First-principles data

We ran TASK on fluorine on the oxygen site (site 2 of 3) in lithium chromate(V) (space group Pmn2$_1$) (6.25% F substitution) (remark: doubtful) and found that its net spin moment of the cell is 5 μB.
We ran PBE+D3(BJ) on bromine on the selenium site (site 1 of 3) in Se$_5$S (space group C2) (1/30 substitution) and found that its net spin moment of the cell is 0.999 μB and its largest spin moment on one atom is 0.312 μB.
We ran PBE on a neutral phosphorus antisite on the manganese site in a sheet of manganese thiophosphate (30-atom host supercell) (remark: not the ground state) and found that its net spin moment of the cell is 24 μB and its largest spin moment on one atom is 4.118 μB.
When thallium on the cadmium site in defect chalcopyrite cadmium selenogallate (1/5 substitution) is calculated with PBEsol (remark: doubtful: the moment doesn't fit the electron count, so bands are partly filled on this k-mesh), the net spin moment of the cell is 0.819 μB and the largest spin moment on one atom is 0.117 μB.